First-principles data

- Ge$_{2}$TeS$_{2}$ in Cc: N12 hole eff. mass (directional harmonic avg.) 1.163 m_e
- WMoS$_{2}$Se$_{2}$ in P$\bar{6}$m2: r2SCAN+D3(BJ) hole eff. mass (directional harmonic avg.) 0.756 m_e
- SrCaSb$_{2}$O$_{4}$Cl$_{2}$ in Amm2: optB86b-vdW hole eff. mass (directional harmonic avg.) 2.467 m_e
- Tl$_{2}$Ga$_{2}$S$_{3}$Se in R3m: r2SCAN+D3(BJ) hole eff. mass (directional harmonic avg.) 0.176 m_e
- Ba$_{2}$AuO$_{2}$I in R$\bar{3}$m: optPBE-vdW (remark: doubtful) hole eff. mass (directional harmonic avg.) 4.604 m_e
- Y$_{2}$Si$_{3}$N$_{6}$ in C2/m: r²SCAN (remark: doubtful) hole eff. mass (directional harmonic avg.) 1.109 m_e
- CaAl2As2 in R-3m: vdW-DF3-opt2 (remark: doubtful: the gap is so narrow that the bands may be inverted) hole eff. mass (directional harmonic avg.) 0.157 m_e
- LuCuO2 in R-3m: r²SCAN (remark: doubtful) hole eff. mass (directional harmonic avg.) 2.264 m_e
- Li$_{5}$InF$_{8}$ in I$\bar{4}$m2: vdW-DF2 hole eff. mass (directional harmonic avg.) 3.785 m_e
- Na$_{2}$SiS$_{3}$ in Cmc2$_{1}$: r²SCAN hole eff. mass (directional harmonic avg.) 1.294 m_e
- Na$_{2}$PbGeCl$_{6}$ in R3: EV93 hole eff. mass (directional harmonic avg.) 1.390 m_e
- HfTeCl2 in R3m: rev-vdW-DF2 hole eff. mass (directional harmonic avg.) 0.550 m_e, Voigt–Reuss–Hill shear modulus 20.98 GPa, E$_{VRH}$ 57.40 GPa, C11 120.1 GPa, C12 85.37 GPa
- potassium hexahydridosilicate (K$_{2}$SiH$_{6}$) in P$\bar{3}$m1: GGA-PBEsol hole eff. mass (directional harmonic avg.) 0.840 m_e, Voigt–Reuss–Hill shear modulus 14.44 GPa, E$_{VRH}$ 35.21 GPa, C11 56.06 GPa, C12 12.59 GPa
- GaPbIO6 in P312: LDA hole eff. mass (directional harmonic avg.) 0.643 m_e
- Cd$_{3}$ZnTe$_{3}$S in Pmm2: r²SCAN hole eff. mass (directional harmonic avg.) 0.501 m_e, highest phonon frequency at q = 0 for the cell used in the calculation 256.0 cm^-1, energy relative to the composition-weighted average of Cd$_{3}$ZnS$_{4}$ and Cd$_{3}$ZnTe$_{4}$ in their Pmm2 forms 38.33 meV per atom
- Cd2AlPO2 in Cmc21: GGA-PBEsol (remark: doubtful) hole eff. mass (directional harmonic avg.) 0.804 m_e
- Zn$_{2}$ScNO$_{2}$ in Cmc2$_{1}$: GGA-PBEsol (remark: doubtful) hole eff. mass (directional harmonic avg.) 1.802 m_e
- NaH$_{2}$I in P2$_{1}$/m: rVV10 (remark: doubtful) hole eff. mass (directional harmonic avg.) 1.222 m_e
- HgGeF$_{6}$ in R$\bar{3}$: r²SCAN (remark: doubtful) hole eff. mass (directional harmonic avg.) 3.277 m_e
- Be$_{2}$Zn$_{2}$STe$_{3}$ in Pmm2: BLYP+D4 hole eff. mass (directional harmonic avg.) 0.303 m_e, Voigt–Reuss–Hill shear modulus 33.36 GPa, E$_{VRH}$ 84.31 GPa, Voigt-Reuss-Hill Poisson ratio ν$_{VRH}$ 0.264, polycrystalline P-wave velocity 4.515 km/s
- Na$_{4}$PdPtSe$_{4}$ in Cm: r2SCAN+D3(BJ) hole eff. mass (directional harmonic avg.) 1.145 m_e
- RbNaMg$_{2}$P$_{2}$ in P4mm: r²SCAN (remark: doubtful) hole eff. mass (directional harmonic avg.) 0.755 m_e
- Al$_{6}$As$_{5}$Sb in P$\bar{4}$m2: TM (remark: doubtful) hole eff. mass (directional harmonic avg.) 0.300 m_e
- Sr$_{2}$Ca$_{2}$Mg$_{2}$P$_{2}$BiSb in Cm: OFR2 hole eff. mass (directional harmonic avg.) 0.417 m_e